compound & space group & system & theory & remark & result & measured \\
\hline
half-Heusler HfIrAs & - & - & r²SCAN0 & - & average volume per atom 18.5 Å3/atom & - \\
V$_{7}$Cr & I4/mmm, #139 & - & PBEsol & - & near-Fermi-level density of states (DOS, window half-width ≈ 0.2 eV) 1.557 states/eV per atom & - \\
Zr$_{2}$VAl$_{3}$ & R$\bar{3}$m, #166 & +2.4% uniaxial strain along [0001] & r2SCAN & - & magnetization M 0.22 Bohr magnetons per atom & - \\
TaZn$_{2}$Si & P4/mmm, #123 & - & vdW-DF2 & doubtful: it relaxed to a cell whose proportions differ from the given one's by over 8% & calculated bandgap 0.00 eV & - \\
CoPdCu$_{2}$N & P4/mmm, #123 & -4.5% biaxial strain in the (001) plane & HSEsol & - & magnetization M 0.39 Bohr magnetons per atom & - \\
La2Rh3Ni & R-3m & - & r2SCAN & - & C33 214.8 GPa; C44 30.83 GPa; VRH Poisson's ratio 0.369; polycrystalline longitudinal sound velocity 4.373 km/s; aggregate shear-wave velocity V$_{S}$ 1.994 km/s; Debye temperature from elastic constants 255.2 K & - \\
GaVO$_{4}$ & I4$_{1}$/amd, #141 & on the lattice of ScVO4 & PBEsol & - & calculated smallest direct gap 2.472 eV & - \\
Ni9CuAg2 & C2/m & - & HSEsol & doubtful: the cell isn't fully relaxed & near-Fermi-level density of states (DOS, window half-width ≈ 0.4 eV) 0.220 states/eV per atom; spin polarization near the Fermi level 0.88 %; largest local magnetic moment (spin contribution) 1.087 μ_B; excess enthalpy over a mechanical mixture of R$\bar{3}$m Ni$_{3}$Cu and R$\bar{3}$m Ni$_{3}$Ag -4.559 meV/atom & - \\
Nb2MoCo & P4/mmm & +2.4% uniaxial strain along [001] & PBEsol & - & magnetization M 0.22 Bohr magnetons per atom & - \\
B-Ta$_{2}$O$_{5}$ & - & -1% biaxial strain in the (001) plane & r2SCAN & - & low-frequency dielectric constant 30.0 & unstrained Ta2O5 (phase not stated): static permittivity = 26 (approximate) \\
Sn2S2SeTe & P3m1 & +0.5% uniaxial strain along [1-100] & MS0 & - & near-Fermi-level density of states (DOS, window half-width ≈ 0.2 eV) 0.189 states/eV per atom & - \\
Co$_{8}$N & Fm$\bar{3}$m, #225 & +1.5% shear strain between [001] and [110] & PBEsol & - & frequency of the lowest Γ-point optical mode (negative values denote imaginary frequencies) 115.8 cm⁻¹ & - \\